DFT results

crystal & symmetry & functional & remark & net magnetic moment μ [μB per atom] \\
\hline
orthorhombic NdCs2Cl5 & Pnma & r²SCAN+rVV10 & 4f moments left out & 0.0 \\